Simulation summary

Formula  System  Functional  Remark  Peak value of the total electron ionisation cross-section Q_ion [Å²]  Electron energy at which the ionization cross section peaks [eV]
gaseous NiHI  name: hydridoiodonickel  binary-encounter-Bethe (BEB) theory on Hartree-Fock orbitals with an ωB97M-V threshold  not checked against measurements; Hartree-Fock's electronic state may differ from DFT's  9.08  57